bare Ta(110), N atom (in C6H18N3Ti; bonded to 2 C and Ti, and to Ta of the surface; one of 2 alike) of the adsorbed product of the step Ti(NMe2)4 → Ti(NMe2)3* + NMe2*, coverage 0.81 per nm² by r²SCAN ΔSCF on r²SCAN+rVV10 geometries (remark: not checked against measurements; the product may have lower forms) → N 1s binding energy shift with respect to N bound to 2 C and one Ti in gas-phase TDMAT (work function of the adsorbate-free surface added) 0.64 eV, initial-state part of the N 1s shift (relative to N bonded to 2 C and Ti in gaseous Ti(NMe2)4, after adding the adsorbate-free surface's work function) 2.61 eV, final-state (screening) part of the N 1s shift (relative to N bonded to 2 C and Ti in gaseous Ti(NMe2)4, after adding the adsorbate-free surface's work function) -1.97 eV
bare Cu(111), band of the antisymmetric Ru-O stretch of O bonded to three Cu and Ru (mixed with the symmetric Cu-O stretch of O bonded to three Cu; antisymmetric Cu-O stretch of O bonded to three Cu and Ru; one mode per cell) at the reacting site after the step RuO4 → RuO3* + O*, 0.9 nm² cell by r²SCAN+rVV10 (remark: the product may have lower forms) → mean internuclear distance r of the bonds taking part in the stretch 1.897 Å, bond-projected interatomic force constant in Cartesian coordinates 12.7 eV/Å², band composition (share of the assigned motion) 40 %